Calculated properties

Within rSCAN, a free-standing 2D crystal of Cu$_2$S$_2$Se$_2$W [P2] (1 layer) is found to have an ionization energy of 5.7 eV.
the (11$\bar{2}$0) Sc$_2$Si$_3$Y$_2$ surface [P$\bar{6}$m2] (4.7 Å film) was studied in DFT-PBE, where its ionization energy equals 2.9 eV.
The (11-20) surface of Al2PAs [R3m] (4.0 Å film) was studied in SCAN, where its ionization energy equals 6.1 eV.
Within DFT-PBEsol, the (100) surface of ZrO2 [P42/nmc] (9.0 Å film) is found to have an ionization energy of 5.1 eV.
A free-standing 2D crystal of MoO$_8$TaV was studied in PW91 (remark: doubtful), where its ionization energy equals 8.9 eV.
Within DFT-PBE, the (11$\bar{2}$0) AlBP$_2$ surface [R3m] (3.5 Å film) is found to have an ionization energy of 5.7 eV.
Within PBE+D3(BJ), the (110) SSeSn surface [Imma] (5.4 Å film) is found to have an ionization energy of 5.7 eV.
The (010) surface of α-Bi2O3 [P21/c] (12.1 Å film) was studied in PBE+D4, where its ionization energy equals 5.0 eV.
Within DFT-HSE06, the neutral point defect V$_{Sn}$ in a sheet of PtS$_4$Se$_4$Sn$_2$Zr (36-atom cell) is found to have an ionization energy of 6.3 eV.
Within revPBE, the (11$\bar{2}$0) CdHgSe$_2$ surface [P3m1] (6.5 Å film) is found to have an ionization energy of 5.6 eV.
the (11$\bar{2}$0) As$_4$In$_5$P surface [R3m] (6.4 Å film) was studied in DFT-PBEsol, where its ionization energy equals 5.0 eV.
A sheet of WMoS2Se2 [Cm] (1 layer) was studied in PBE+D3(BJ) (remark: doubtful), where its ionization energy equals 5.1 eV.
Within rev-vdW-DF2, a sheet of WSeTe [P-3m1] (3 layers) (remark: doubtful) is found to have an ionization energy of 4.2 eV.
Within BLYP, the (010) GeSi surface [Cm] (4.0 Å film, hydrogen-capped) is found to have an ionization energy of 4.9 eV.
the (10$\bar{1}$0) w-InN surface (9.2 Å film) was studied in DFT-r2SCAN, where its ionization energy equals 5.2 eV.
the (100) CdMg$_5$O$_6$ surface [C2/m] (9.2 Å film) was studied in DFT (LDA), where its ionization energy equals 4.8 eV.
A free-standing 2D crystal of MoSe$_4$W [Cm] (1 layer) was studied in HSE06@PBE, where its ionization energy equals 5.3 eV.
Within DFT-PBE, the (001) HfO$_8$Zr$_3$ surface [Immm] (10.4 Å film) is found to have an ionization energy of 6.9 eV.
Within PBE+rVV10L, a slab cut parallel to the (110) plane of ClNa (about 8 Å thick, with Li for the outermost Na) is found to have an ionization energy of 6.9 eV.
The (110) surface of ZrTiO4 [C2/m] (7.4 Å film) was studied in r²SCAN+D3(BJ), where its ionization energy equals 7.4 eV.
the (001) NaCl-type CdS surface (10.8 Å film) was studied in DFT-PBEsol, where its ionization energy equals 5.2 eV. As measured, CdS (P63mc) has an ionisation energy of 7.21 eV.
A free-standing 2D crystal of tetradymite-type Sb$_2$SeTe$_2$ [R$\bar{3}$m] (1 layer) was studied in r²SCAN+D4, where its ionization energy equals 5.0 eV.
Within DFT-r2SCAN, a sheet of GeSb2Te4 [R3m] (1 layer) (remark: doubtful) is found to have an ionization energy of 5.2 eV.
Within DFT (LDA), the (11$\bar{2}$0) HgSeTeZn surface [R3m] (4.2 Å film) is found to have an ionization energy of 5.6 eV.